Simulation summary

ordered GaAlSe₀.₅S₂.₅ (space group Pmc2₁, #26), (010) surface; band alignment in G0W0 (on r2SCAN's bands); quasiparticle ionisation energy (IE) from G_0W_0: 7.54 eV; EA (G0W0, most stable surface): 3.80 eV
threefold vacancy beside Sn and Sr in HfO2 at Δμ(O) = −3 eV; HSE (remark: Fermi level 2 eV below the conduction edge); defect formation energy: 2.11 eV
MgBi₂GeO₆ (space group R3, #146); r²SCAN; formation enthalpy: -1.8 eV atom⁻¹
Ba2NiSi (space group Cmcm); r²SCAN; cell volume per atom: 28 Å³/atom